Computed values

formula, case, theory, remark, result
amorphous In2O3, "In atom (bonded to 5 O; to 4 O without the defect; 2.64 Å from the defect) at interstitial H (charge +1; as a hydroxyl; nearest metals In at 2.6 Å, In at 2.7 Å, In at 3.1 Å, In at 3.3 Å and In at 3.4 Å)", HSE06 on r2SCAN geometries, "such values missed their lab check, which had only other elements; a learned potential made the glass; includes a lasting rearrangement of the glass", ¹¹⁵In nuclear quadrupole coupling constant (C_Q) -275 MHz
reaction CoH(PF3)4* → CoH(PF3)3* + PF3* on Si-terminated CoSi2(111) precovered with 4.0 CH3 per nm², 1.49 nm² of surface per periodic cell, harmonic transition-state theory on rev-vdW-DF2, "this method missed its lab check on clean surfaces' barriers; the barrier may be too high, as the path starts above the reactants' lowest state; the layer rearranges into a higher form than its reference, and a lower one may exist; may be too fast, as any rise to the separated fragments isn't counted", "log10(k_f/s⁻¹) at 200 °C -5.5; log10(k_f/s⁻¹) at 300 °C -2.2; log10(k_f/s⁻¹) at 400 °C 0.2; log10 of the probability of reaction per impinging gas molecule at 300 °C, provided the layer does not block it -16.0"